1. Bi3B5O12 (space group Pnma): r2SCAN+rVV10 formation enthalpy -2.19 eV atom⁻¹
2. SnON (space group C2/m, monoclinic): r2SCAN+rVV10 shifted to the HSE06 gap refractive index nc at 589 nm 2.14, refractive index along a* (λ = 589 nm) 2.32, index of refraction along b at a wavelength of 589 nm 2.38
3. Nb2Se2IBr (space group Imm2): r2SCAN+rVV10 mean Bader basin volume V_Bader of Nb 14.7 Å^3, mean Bader basin volume V_Bader of Se 27.5 Å^3, mean Bader basin volume V_Bader of I 35.7 Å^3, mean Bader basin volume V_Bader of Br 29.8 Å^3
4. Sc₂RuGa₃ (space group P6₃/mmc, hexagonal): r2SCAN free-carrier plasma energy without interband screening 2.24 eV, minimum principal-axis bare plasma energy ħω_p,min 2.13 eV, energy of the lowest-lying plasmon 15.65 eV, αs (opaque sample) 46 %, visible light transmittance of a 10 nm film 21 %, energy width ΔE of the hyperbolic window 0.00 eV
5. MnFeNiSn (space group F-43m): r2SCAN D(EF) 0.44 per eV per atom
6. NpICl3 (space group P21/m): r2SCAN+rVV10 shifted to the HSE06 gap refractive index at 589 nm in a direction 43° from the a axis 1.98, index of refraction along b at a wavelength of 589 nm 2.11, RI at 589 nm (40° from the c axis) 2.57
7. Sr₃PtAg₃ (space group C2/m, monoclinic): r2SCAN mean Bader basin volume V_Bader of Sr 21.7 Å^3, mean Bader basin volume V_Bader of Pt 33.0 Å^3, mean Bader basin volume V_Bader of Ag 34.1 Å^3
8. CaMgSn (space group Pnma, orthorhombic), 119Sn Mössbauer effect: r2SCAN Sn isomer shift relative to CaSnO₃ or SnO₂ 1.77 mm/s, nuclear quadrupole splitting of Sn -0.64 mm/s, principal component of the electric field gradient at the tin site 7.63 ×10²¹ V/m², η of the EFG at Sn 0.23
9. Sc₂AgIn₅ (space group Pbam, orthorhombic): r2SCAN volume-normalized absorption cross section of a small nanosphere in water (400–700 nm) 15 μm²/μm³, volume-normalized absorption cross section of a small nanosphere in water (700–1350 nm) 3.4 μm²/μm³
10. CaGa2S4 (space group Fddd): r2SCAN shifted to the HSE06 gap lowest photon energy with direct absorption coefficient α_dir ≥ 1 μm⁻¹ 4.36 eV, calculated blueshift of the absorption onset from the bandgap 0.41 eV, lowest photon energy with direct absorption coefficient α_dir ≥ 10 μm⁻¹ 4.66 eV, α at 589 nm (direct transitions only) 0.00 per μm, ideal solar cell efficiency for a 0.5 μm thick absorber with direct absorption only 0.0 %
11. CaY₃Sb₄ (space group P2/c, monoclinic): r2SCAN+rVV10 ρλ product along the least favorable axis 51.6 ×10⁻¹⁶ Ω m²
12. AgGaTeSe (space group I2₁2₁2₁, orthorhombic): r2SCAN+rVV10 bulk modulus B0 52 GPa